Computed values

compound	symmetry	functional	result
rhombohedral BiCe6S12	R-3, no. 148	r²SCAN+rVV10	computed energy band gap 0.0 eV
monoclinic Fe12Mg2P7	Pm, no. 6	r2SCAN	magnetic polarization J 0.009 T; spin polarization P at the Fermi energy -17 %